Simulation summary

When a bilayer of α-In2Se3-type In2Te3 (fourfold side down) sliding from AbBcA BcCaB to AbBcA CaAbC stacking (anion positions in capital letters, lowest atomic plane first) is calculated with rev-vdW-DF2 (remark: not checked against measurements; rough, as the gap is nearly or fully closed; a layer's own planes slip at some shifts, so it may keep its form only by symmetry; sensitive to the choice of valence shells; a change to the β form may be easier than sliding), the sliding barrier (out of AbBcA BcCaB stacking) is 42.39 meV per unit cell, the sliding barrier per area (out of AbBcA BcCaB stacking) is 2.590 meV/Å² and the sliding barrier (out of AbBcA CaAbC stacking) is 19.30 meV per unit cell. When the initial complex formed between ScCl2I and HI in the gas phase before protolytic cleavage to ScClI2 and HCl (total electron spin 0) is calculated with PBE0-D3(BJ)//ωB97X-D3(BJ) (remark: not checked against measurements), the H(298 K) − ΣH(free reactants, 298 K) is -59.1 kJ/mol. When the homogeneous gas reaction in which RhCl(CO)2 and In(CH3)3 swap ligands to yield Rh(CH3)(CO)2 and In(CH3)2Cl is calculated with PW6B95-D3(BJ)//ωB97X-D3(BJ) (remark: not checked against measurements), the ΔH of reaction at 298 K is -24.6 kJ/mol. We ran DFT (r2SCAN) on molybdenum at the coincidence-lattice interface of rhodium (111) with the tantalum-terminated (0001) face of WC-type TaN (one impurity atom per 1.00 nm², near-coincidence match of 16:13 surface cells, in-plane rotation 13.9°, misfit accommodated by straining TaN 1.5% and 1.5%) (remark: this method missed its lab check; an idealized interface, with no sites tried inside the TaN; the host has moments that may be an artifact; the conductor would break within itself first) and found that its change in ideal work of separation per segregant atom, Rice-Wang thermodynamic model, segregant on the Rh fracture surface (negative if embrittling) is -0.49 eV and its solute-induced change in work of separation, with the solute on the Rh side after fracture is -0.08 J m⁻². We ran DFT (r2SCAN) on an O atom (bonded to 2 In and 1 Ga at 1.82 to 2.18 Å) in In-Ga-O in the amorphous phase (In:Ga at. ratio 1:2) (quenched structure 8, no defects) (remark: such values missed their lab check; a learned potential made the glass) and found that its ¹⁷O quadrupolar coupling constant C_Q is 5.19 MHz and its electric field gradient asymmetry parameter is 0.32. When the etch step (*Ge)GeHCl2 + HCl(g) → *GeH + GeHCl3(g) (HCl breaking the last Ge-Ge back bond) on H/Ge(111) at a coverage of one H on every top-layer Ge atom (A_cell = 1.25 nm²) is calculated with r2SCAN+rVV10, the final-state length of the newly formed Ge–H bond is 1.54 Å. We ran DFT (r2SCAN) on GaP (F-43m) with Si on 1.56% of the Ga sites (3.9×10²⁰ cm⁻³) (periodic array of neutral dopants, at the undoped r2SCAN lattice, no spin-orbit coupling) (remark: not checked against measurements) and found that its ratio of free-electron concentration to dopant concentration is 1. We ran RPBE on a single In adatom at a close-packed step of Ta(110) (remark: the same calculation in r2SCAN+rVV10 missed its lab check on barriers) and found that its Ea for hopping on the upper terrace is 0.056 eV, its step-edge diffusion barrier (hopping along the step's foot) is 0.180 eV, its downhill hopping barrier across the step, from the upper edge is 0.457 eV, its saddle-point energy for hopping down the step relative to the terrace-diffusion saddle point is 0.341 eV, its push-out barrier for step descent, from the upper edge is 0.795 eV and its Ehrlich–Schwöbel barrier via atomic exchange (saddle-point energy at the step minus that on the terrace) is 0.679 eV. We ran rev-vdW-DF2 on the band of the skeletal bend at C bonded to As and three C (mixed with the rock of CH3 bonded to C; the lower in wavenumber of 2 such; 2 modes per cell) at the reacting site after the step AsH2C(CH3)3(g) → AsHC(CH3)3* + H* (at two bonded surface atoms (bare Al and bare As)) on clean AlAs (110) (1.4 nm² per periodic cell) (remark: the product may have lower forms) and found that its intensity-weighted mean harmonic frequency is 376 1/cm. We ran DFT (r2SCAN) on the 11 non-hydroxyl O atoms (those within 4 Å of the defect) at interstitial H (charge +1; as a hydroxyl; nearest metals Ga at 2.3 Å, In at 2.5 Å, In at 2.5 Å, Ga at 2.6 Å and Ga at 2.8 Å) in non-crystalline In–Ga–Zn oxide with [In]:[Ga]:[Zn] = 1:4:1 (remark: not checked against measurements; a learned potential made the glass; without the cell's charged background, about 0.2 eV higher per unit of positive charge) and found that its initial-state contribution to the mean oxygen 1s binding-energy shift from the same atoms in the absence of the defect is 0.22 eV. We ran HSE06 ΔSCF on r2SCAN+rVV10 geometries on a C atom (bonded to H, 2 C and Mg; C-C 1.40 to 1.43 Å, C-Mg 2.42 Å) of intact adsorbed MgCp2 on amorphous Al2O3 with 7.2 F per nm² (coverage 0.90 per nm²) (remark: not checked against measurements; one small patch, and a learned potential made the glass; the surface is metastable, as it has a lower form; partly dissociated, with a bond stretched by over 18%; a bond of the surface opens) and found that its C 1s core-level shift (CLS) referenced to the C atom with H, 2 C and Mg neighbors in an isolated MgCp2 molecule is 0.89 eV. When the Pt-C pair (Pt on Ni's site and C off-centre on a vacant Ni site) in NiSi (Pnma) (MnP type structure, 96-site supercell, 3.37 Å apart, on lattice sites 2.69 Å apart, sharing 1 host neighbour, C beside 4 Si and 1 Ni) is calculated with PBEsol on rescaled r2SCAN geometries (remark: not checked against measurements; may include binding to the vacancy beside C; the interaction reaches far, so further shells and periodic images may matter), the pair binding energy (positive when binding is favorable) is -0.088 eV. We ran ωB97X-D3(BJ) on an intermediate of the gas-phase reaction Mo(N(CH3)2)4 + cyclo[NHSiH2NHSiH2] → Mo(NHSiH2NHSiH2N(CH3)2)(N(CH3)2)3 (singlet, whose only reacting bonds are the old Mo-N and the old Si-N and the new Si-N, off the path; second reactant: a molecular model of a silazane ring of two Si; surface modeled: silicon nitride) and found that its d(Mo–Si) of the additional bond between the reactants is 2.70 Å, its order of the additional molybdenum-silicon bond between the two reacting species from Mayer analysis is 0.27, its d(Mo–H) of the additional bond between the reactants is 1.87 Å, its order of the additional molybdenum-hydrogen bond between the two reacting species from Mayer analysis is 0.46 and its Hirshfeld charge of the first reactant fragment is 0.14 e. When gaseous ZrF3(NCMe) (name: (acetonitrile)trifluorozirconium) is calculated with ωB97M-V//ωB97X-D3(BJ) (remark: not checked against measurements), the EA_adiab is 2.15 eV. When an O atom (bonded to 4 In at 2.19 to 2.22 Å) in amorphous In-Ga-Zn oxide (In:Ga:Zn = 4:1:1) (defect-free, quenched sample 5) is calculated with HSE06 on r2SCAN geometries (remark: such values missed their lab check; a learned potential made the glass), the ¹⁷O quadrupolar coupling constant C_Q is 3.98 MHz. We ran HSE06 on r2SCAN geometries on an O atom (neighbours Ga at 1.85 Å (which has 4 O), Ga at 1.88 Å (4 O), Zn at 2.05 Å (5 O); 2.89 Å from the defect) at an O vacancy with one H 3.7 Å away (charge 0; as H on metal; the missing O was bonded to 1 In and 2 Ga; the metals nearest to the vacant site are In at 1.7 Å, Ga at 1.8 Å, In at 2.7 Å, Ga at 2.8 Å and Ga at 3.2 Å) in non-crystalline In–Ga–Zn oxide with [In]:[Ga]:[Zn] = 1:2:1 (remark: a learned potential made the glass; it may ionize in a larger cell; this form is never the stable one in HSE06) and found that its s-projected atomic spin population (PAW sphere) is 0.011 electrons and its p component of the local spin magnetization in the PAW sphere is 0.055 electrons.